Hg1 Pb4 Se5 [C2/m] | r2SCAN | crystal density: 8.328 g cm⁻³ | mean NN distance: 2.971 Å | unit-cell parameter a: 14.30 Å | b lattice parameter: 4.280 Å | c: 10.52 Å | angle between the a and c axes of the conventional cell: 118.1 degrees